{"compound": "C10H12I4N2Pb", "space_group": "P21/c", "method": "r²SCAN+rVV10", "main component Vzz of the EFG tensor at N [×10²¹ V/m²]": 2.04, "nitrogen electric field gradient (EFG) asymmetry parameter": 0.23, "absolute value of the nuclear quadrupole coupling constant of nitrogen [MHz]": 1.01, "highest zero-field quadrupole resonance frequency of the N nuclei [MHz]": 0.815, "main component Vzz of the EFG tensor at Pb [×10²¹ V/m²]": -17.2, "lead electric field gradient (EFG) asymmetry parameter": 0.18}
{"compound": "Pd2Au2In", "space_group": "C2/m", "method": "r²SCAN", "main component Vzz of the EFG tensor at In [×10²¹ V/m²]": 0.95, "indium electric field gradient (EFG) asymmetry parameter": 0.55, "absolute value of the nuclear quadrupole coupling constant of indium [MHz]": 17.7, "highest zero-field quadrupole resonance frequency of the In nuclei [MHz]": 2.87}
{"compound": "Na5CrCl8", "space_group": "Cmmm", "method": "r²SCAN+U+rVV10", "main component Vzz of the EFG tensor at Cr [×10²¹ V/m²]": 1.32, "chromium electric field gradient (EFG) asymmetry parameter": 0.04, "absolute value of the nuclear quadrupole coupling constant of chromium [MHz]": 4.79, "highest zero-field quadrupole resonance frequency of the Cr nuclei [MHz]": 2.40}
{"compound": "NaInBr2", "space_group": "Fd-3m", "method": "r²SCAN+rVV10", "main component Vzz of the EFG tensor at Na [×10²¹ V/m²]": -0.27, "sodium electric field gradient (EFG) asymmetry parameter": 0.00, "absolute value of the nuclear quadrupole coupling constant of sodium [MHz]": 0.672, "highest zero-field quadrupole resonance frequency of the Na nuclei [MHz]": 0.336, "main component Vzz of the EFG tensor at In [×10²¹ V/m²]": 1.11, "indium electric field gradient (EFG) asymmetry parameter": 0.00}
{"compound": "MgZnTe2", "space_group": "Pnma", "method": "r²SCAN+rVV10", "main component Vzz of the EFG tensor at Mg [×10²¹ V/m²]": 0.89, "magnesium electric field gradient (EFG) asymmetry parameter": 0.47, "absolute value of the nuclear quadrupole coupling constant of magnesium [MHz]": 4.28, "highest zero-field quadrupole resonance frequency of the Mg nuclei [MHz]": 1.24, "main component Vzz of the EFG tensor at Zn [×10²¹ V/m²]": 1.51, "zinc electric field gradient (EFG) asymmetry parameter": 0.65}
{"compound": "NaTl3Ce2Se6", "space_group": "C2/m", "method": "r²SCAN+rVV10", "main component Vzz of the EFG tensor at Na [×10²¹ V/m²]": 0.27, "sodium electric field gradient (EFG) asymmetry parameter": 0.96, "absolute value of the nuclear quadrupole coupling constant of sodium [MHz]": 0.673, "highest zero-field quadrupole resonance frequency of the Na nuclei [MHz]": 0.385}
{"compound": "K2PtTe2", "space_group": "Immm", "method": "r²SCAN+rVV10", "main component Vzz of the EFG tensor at K [×10²¹ V/m²]": -2.05, "potassium electric field gradient (EFG) asymmetry parameter": 0.24, "absolute value of the nuclear quadrupole coupling constant of potassium [MHz]": 2.99, "highest zero-field quadrupole resonance frequency of the K nuclei [MHz]": 1.51, "main component Vzz of the EFG tensor at Te [×10²¹ V/m²]": -34.3, "tellurium electric field gradient (EFG) asymmetry parameter": 0.24}
{"compound": "Rb2SrBr4", "space_group": "Pbam", "method": "r²SCAN+rVV10", "main component Vzz of the EFG tensor at Rb [×10²¹ V/m²]": -2.27, "rubidium electric field gradient (EFG) asymmetry parameter": 0.99, "absolute value of the nuclear quadrupole coupling constant of rubidium [MHz]": 7.34, "highest zero-field quadrupole resonance frequency of the Rb nuclei [MHz]": 4.23, "main component Vzz of the EFG tensor at Sr [×10²¹ V/m²]": 3.67, "strontium electric field gradient (EFG) asymmetry parameter": 0.87}